First-principles data

tetragonal Sr2LaAl2O7 (I4/mmm, no. 139)
functional: r2SCAN
shear elastic modulus: 75 GPa
elastic modulus: 194 GPa

cubic CaPt3O4 (Pm-3n, no. 223)
functional: r2SCAN
shear elastic modulus: 60 GPa
elastic modulus: 164 GPa

langasite-type BNGS
functional: r2SCAN
shear elastic modulus: 48 GPa
elastic modulus: 124 GPa

monoclinic Hf2Zr4C4O3 (P2_1/m, no. 11)
functional: PBEsol
shear elastic modulus: 137 GPa
elastic modulus: 340 GPa

tetragonal HfGeTe (P4/nmm, no. 129)
functional: r2SCAN
shear elastic modulus: 33 GPa
elastic modulus: 78 GPa

YPd6Sn (Fm-3m)
functional: LDA
shear elastic modulus: 67 GPa
elastic modulus: 180 GPa

triclinic Zn8In3Ga5O20 (P1, no. 1)
functional: r2SCAN
shear elastic modulus: 53 GPa
elastic modulus: 145 GPa

cubic Pd2ZnAl (Fm-3m, no. 225)
functional: r2SCAN
shear elastic modulus: 43 GPa
elastic modulus: 118 GPa

monoclinic TaS2Cl2 (C2/m, no. 12)
functional: r2SCAN+D4
shear elastic modulus: 18 GPa
elastic modulus: 44 GPa

tetragonal Be2PoTe (P-4m2, no. 115)
functional: r2SCAN
shear elastic modulus: 38 GPa
elastic modulus: 93 GPa

IrPt20Cu7Au4 (P4/mmm)
functional: r2SCAN
shear elastic modulus: 64 GPa
elastic modulus: 175 GPa

orthorhombic Ti7C6N (Immm, no. 71)
functional: r2SCAN
shear elastic modulus: 207 GPa
elastic modulus: 495 GPa

hexagonal Hf2SiC (P6_3/mmc, no. 194)
functional: r2SCAN
shear elastic modulus: 113 GPa
elastic modulus: 279 GPa

Li5Ta6Se12 (P31m)
functional: r2SCAN
shear elastic modulus: 44 GPa
elastic modulus: 108 GPa

Tl2SrTi2O6 (I4/mmm)
functional: PBEsol
shear elastic modulus: 16 GPa
elastic modulus: 45 GPa

Heusler Co2TaGa
functional: r2SCAN
shear elastic modulus: 106 GPa
elastic modulus: 275 GPa

monoclinic Li2CaLuMgAlN4 (Pc, no. 7)
functional: r2SCAN
shear elastic modulus: 109 GPa
elastic modulus: 256 GPa

monoclinic BaHf6N8 (P2/c, no. 13)
functional: r2SCAN+rVV10
shear elastic modulus: 61 GPa
elastic modulus: 163 GPa

triclinic Ca7CuAl17Se32 (P1, no. 1)
functional: r2SCAN
shear elastic modulus: 20 GPa
elastic modulus: 51 GPa

cubic Co21Si2C6 (Fm-3m, no. 225)
functional: PBEsol
shear elastic modulus: 122 GPa
elastic modulus: 322 GPa

Y2Mn2B7C (Pmc21)
functional: r2SCAN
shear elastic modulus: 180 GPa
elastic modulus: 415 GPa

monoclinic P28S5 (Pc, no. 7)
functional: r2SCAN+rVV10
shear elastic modulus: 13 GPa
elastic modulus: 34 GPa

cubic strontium magnesium molybdate
functional: r2SCAN
shear elastic modulus: 91.1 GPa
elastic modulus: 226 GPa

tetragonal HoWO4Cl (P4/nmm, no. 129)
functional: r2SCAN
shear elastic modulus: 15 GPa
elastic modulus: 41 GPa